Calculated properties

With r²SCAN+rVV10, we obtain for Sr₂LaZn₂As₄ (C2/m) a shortest Zn–As bond length of 2.55 Å, a shortest La–As bond length of 3.02 Å and a shortest Sr–As bond length of 3.18 Å.
Calculations on Sc₃Pt (Cmcm) with r2SCAN yield a shortest Sc–Pt bond length of 2.72 Å.